Calculated properties

(110) surface of tungsten, initially bare, with 14.2 fluorine atoms added per square nanometer, recoil ejection of F from the surface, single recoil event of 5.66 eV, outermost F knocked outward at 0° to the surface normal, 2 F-W bonds to the substrate, 0.85 nm² supercell at 0 K | r2SCAN molecular dynamics | kinetic energy of the F along the normal (at 7.38 fs) 4.44 eV | kinetic energy of the F along the normal (at 16.2 fs) 2.82 eV | kinetic energy of the F along the normal (at 25.38 fs) 1.83 eV | kinetic energy of the F along the normal (at 39.2 fs) 1.20 eV | kinetic energy of the F along the normal (at 55.61 fs) 0.93 eV
(100) surface of aluminum, initially bare, with 3.1 fluorine atoms added per square nanometer, recoil ejection of F from the surface, T = 0 K, cell area A = 1.27 nm², E_recoil = 8.192 eV, outward and ⊥ surface, outermost F bound to 1 surface Al, single trajectory | r2SCAN molecular dynamics | kinetic energy of the F along the normal (at 6.17 fs) 6.28 eV | kinetic energy of the F along the normal (at 13.57 fs) 4.04 eV | kinetic energy of the F along the normal (at 21.19 fs) 2.69 eV | kinetic energy of the F along the normal (at 32.42 fs) 1.85 eV | kinetic energy of the F along the normal (at 45.57 fs) 1.44 eV | kinetic energy of the F along the normal (at 57.59 fs) 1.28 eV
F/H-terminated GaN(10-10) surface, with one F atop every topmost Ga and one H atop every topmost N, recoil ejection of F from the surface, T = 0 K, cell area A = 0.99 nm², E_recoil = 6.153 eV, outward and ⊥ surface, outermost F bound to 1 surface Ga, single trajectory | r2SCAN molecular dynamics | kinetic energy of the F along the normal (at 7.09 fs) 4.82 eV | kinetic energy of the F along the normal (at 15.47 fs) 3.12 eV | kinetic energy of the F along the normal (at 24.47 fs) 2.00 eV | kinetic energy of the F along the normal (at 37.97 fs) 1.25 eV | kinetic energy of the F along the normal (at 52.97 fs) 0.89 eV | kinetic energy of the F along the normal (at 69.47 fs) 0.71 eV
α-Al2O3(0001) after fluorination, with 15.3 bridging F per nm², recoil ejection of F from the surface, initial kinetic energy 13.18 eV on the highest F atom (F-Al bonds to the surface: 2), velocity 50° from the outward normal at a random open azimuth, 1.37 nm² cell, 0 K, one trajectory | r2SCAN molecular dynamics | kinetic energy of the F along the normal (at 67.16 fs) 1.32 eV